HSE12s+SOC run on CsAg2RhF6 in R-3, -0.8% uniaxial strain along [11-20] finished: theoretical direct gap E_g,dir = 4.598 eV
AM05 run on SrRhGe3 in I4mm finished: average volume per atom = 19.8 Å³/atom
r2SCAN run on Al4P3Sb in R3m finished: theoretical band-gap energy = 0.33 eV
LDA run on TaW in Cmmm finished: average volume per atom = 16.2 Å³/atom
r2SCAN-L run on AlVO4 in F-43m finished: formation energy per atom = -2.76 eV/atom
HSE06 run on CaMgO2 in P4/nmm finished: theoretical direct gap E_g,dir = 4.602 eV
r2SCAN run on YZr3Al8 in P3m1 finished: average volume per atom = 18.2 Å³/atom
LDA run on Ni3Sn in P63/mmc (remark: without LO-TO splitting) finished: ω_max(Γ) = 283 cm^-1